optB88-vdW//r2SCAN+rVV10 run on OH-terminated amorphous SiO₂ (4.1 OH nm⁻²), reaction O-[C4H12NSi]* + Hf(OiPr)4 → O-Hf(OiPr)3* + [C4H12NSi]OiPr (Hf(OiPr)4 = tetraisopropoxohafnium) at a full inhibitor layer of bis(dimethylamino)dimethylsilane (bound by SiMe2(NMe2)2 + H* → SiC4H12N* + C2H7N; 2.1 per nm²), 1.45 nm² cell (remark: not checked against measurements; an unconfirmed saddle; one patch of a glass that a learned potential made; the slab has a lower form) finished: ETS relative to the separated reactants = 0.40 eV, surface reaction barrier starting from the adsorbed state = 1.70 eV